Calculated properties

formula, space group, case, method, surface energy per unit area [J m-2]
NiCo, R-3m, "(10-10) slab, 4.9 Å thick film", optB88-vdW, 2.91